GaN (11-20) [P6<sub>3</sub>mc]/Ca<sub>3</sub>Ti<sub>2</sub>O<sub>7</sub> (100) [Cmc2<sub>1</sub>] junction
functional: r2SCAN+rVV10 with HSE06 band edges
valence offset (film less substrate): 2.20 eV
conduction offset (film less substrate): 1.37 eV

Fd-3m Y2Ti2O7(100) on I222 Ag2BaSnSe4(001)
functional: r2SCAN+rVV10 with HSE06 band edges
valence offset (film less substrate): -2.75 eV
conduction offset (film less substrate): 0.878 eV

NaYS<sub>2</sub> (10-14) [R-3m]/SrBi<sub>2</sub>Ta<sub>2</sub>O<sub>9</sub> (100) [Cmc2<sub>1</sub>] junction
functional: r2SCAN+rVV10 with HSE06 band edges
valence offset (film less substrate): 1.29 eV
conduction offset (film less substrate): 0.740 eV

P2/c ZnWO4(010) on R-3c Al2O3(01-12)
functional: r2SCAN+rVV10 with HSE06 band edges
valence offset (film less substrate): -0.852 eV
conduction offset (film less substrate): -4.70 eV

Si (110) [Fd-3m]/CaNb<sub>2</sub>O<sub>6</sub> (100) [Pbcn] junction, coincidence cell 2
functional: r2SCAN+rVV10 with HSE06 band edges
valence offset (film less substrate): 4.01 eV
conduction offset (film less substrate): -0.164 eV

V<sub>2</sub>MoO<sub>8</sub> (010) [Cmm2]/TiO<sub>2</sub> (101) [I4<sub>1</sub>/amd] junction, coincidence cell 2
functional: r2SCAN+rVV10 with HSE06 band edges
valence offset (film less substrate): 0.777 eV
conduction offset (film less substrate): -0.868 eV

RbDyO<sub>2</sub> (0001) [R-3m]/GeO<sub>2</sub> (100) [P4<sub>2</sub>/mnm] junction, coincidence cell 2
functional: r2SCAN+rVV10 with HSE06 band edges
remark: 4f levels left out
valence offset (film less substrate): 3.37 eV
conduction offset (film less substrate): 4.65 eV

P4/nmm BiOF(001) on Fm-3m CaF2(110)
functional: r2SCAN+rVV10 with HSE06 band edges
valence offset (film less substrate): 1.79 eV
conduction offset (film less substrate): -3.50 eV

Pnma GdGaO3(001) on Fd-3m Si(100), fit 3
functional: r2SCAN+rVV10 with HSE06 band edges
remark: 4f levels left out
valence offset (film less substrate): -3.52 eV
conduction offset (film less substrate): 1.18 eV

BeTe (100) [F-43m]/BaSnO<sub>3</sub> (100) [Pm-3m] junction, coincidence cell 3
functional: r2SCAN+rVV10 with HSE06 band edges
valence offset (film less substrate): 2.96 eV
conduction offset (film less substrate): 2.76 eV

ZrSe<sub>2</sub> (0001) [P-3m1]/OsSb<sub>2</sub> (010) [Pnnm] junction
functional: r2SCAN+rVV10 with HSE06 band edges
valence offset (film less substrate): 0.240 eV
conduction offset (film less substrate): 0.201 eV

ZnS (0001)A [P6<sub>3</sub>mc] [4H polytype]/GaSe (0001) [P-6m2] junction
functional: r2SCAN+rVV10 with HSE06 band edges
valence offset (film less substrate): -1.44 eV
conduction offset (film less substrate): 0.222 eV